DFT results

AM05 run on Ti8Al2BiSb in P-1 finished: calculated band gap = 0.00 eV
r²SCAN+SOC run on Hf3Al2B4 in R32, -1.6% uniaxial strain along [1-100] finished: calculated band gap = 0.00 eV
r2SCAN meta-GGA run on Na4H2O2BrCl in Pm finished: calculated band gap = 4.37 eV
DFT-LDA run on CsLiSnCl6 in P312 finished: calculated band gap = 2.92 eV
SG4 run on Ti5NbC3N3 in P3m1 finished: calculated band gap = 0.00 eV
BLYP run on Y4ZnSi3 in P4/mmm, on the lattice of Y4ZnGa3 finished: calculated band gap = 0.00 eV
rSCAN run on strontium thioaluminate (SrAl2S4) in I422, on the lattice of BaAl2S4 finished: calculated band gap = 4.14 eV
ωB97X run on BaCa2As2 in P-3m1 finished: calculated band gap = 6.21 eV